Computed values

r²SCAN+rVV10 predicts that vacancy-compensated Er-doped Pca2₁ ZrO2, Er on 6.25% of cation sites and vacancies on 1.56% of O sites ((001) epitaxial film, +2% biaxial strain, alloy modeled by one Zr30Er2O63 SQS) has a Q_Bader(Er), mean of 2.21 e, a Q_Bader(Zr), mean of 2.69 e and a Q_Bader(O), mean of -1.35 e.

r²SCAN+rVV10 gives the P21/c monoclinic phase of Hf0.5Zr0.5O2 with Er dopants at 18.8% of cation sites and charge-neutralizing O vacancies at 4.69% of sites (unstressed, disorder represented by a single Hf13Zr13Er6O61 quasirandom cell) a Q_Bader(Er), mean of 2.21 e, a Q_Bader(Hf), mean of 2.72 e, a Q_Bader(Zr), mean of 2.66 e and a Q_Bader(O), mean of -1.36 e.

r²SCAN+rVV10 predicts that the P21/c monoclinic phase of HfO2 with Er dopants at 6.25% of cation sites and charge-neutralizing O vacancies at 1.56% of sites (polar-phase (001) in-plane lattice, ε∥ = -2%, this phase in its lowest-energy epitaxial orientation, single quasirandom Hf30Er2O63 supercell) has a Q_Bader(Er), mean of 2.19 e, a Q_Bader(Hf), mean of 2.71 e and a Q_Bader(O), mean of -1.36 e.

r²SCAN+rVV10 predicts that the P21/c monoclinic phase of Hf0.5Zr0.5O2 with Er dopants at 6.25% of cation sites and charge-neutralizing O vacancies at 1.56% of sites (polar-phase (001) in-plane lattice, ε∥ = 0%, this phase in its lowest-energy epitaxial orientation, single quasirandom Hf15Zr15Er2O63 supercell) has a Q_Bader(Er), mean of 2.20 e, a Q_Bader(Hf), mean of 2.72 e, a Q_Bader(Zr), mean of 2.68 e and a Q_Bader(O), mean of -1.35 e.

r²SCAN+rVV10 predicts that erbium-doped Hf0.5Zr0.5O2, antipolar orthorhombic phase (Pbca), 12.5% of cation sites doped, 3.12% of oxygen sites vacant as compensation (unstressed, disorder represented by a single Hf14Zr14Er4O62 quasirandom cell) has a Q_Bader(Er), mean of 2.21 e, a Q_Bader(Hf), mean of 2.72 e, a Q_Bader(Zr), mean of 2.68 e and a Q_Bader(O), mean of -1.36 e.

r²SCAN+rVV10 predicts that erbium-doped Hf0.5Zr0.5O2, antipolar orthorhombic phase (Pbca), 6.25% of cation sites doped, 1.56% of oxygen sites vacant as compensation (unstressed, disorder represented by a single Hf15Zr15Er2O63 quasirandom cell) has a Q_Bader(Er), mean of 2.20 e, a Q_Bader(Hf), mean of 2.73 e, a Q_Bader(Zr), mean of 2.69 e and a Q_Bader(O), mean of -1.36 e.